Simulation summary

With r2SCAN+rVV10, we obtain for CsHgF4 in C2/c a volume per atom of 19.1 Å^3/atom.

Calculations on Ag₂BeSiO₄ in P1 with DFT-r2SCAN yield a bulk modulus B of 138 GPa.

With r2SCAN+rVV10, we obtain for Li₄YMgP₃ in R3m a calculated minimum direct energy gap of 1.95 eV.

Calculations on Fe2Ir3Sn in Cmmm with DFT-r2SCAN yield a magnetization M of 0.00 μB/atom.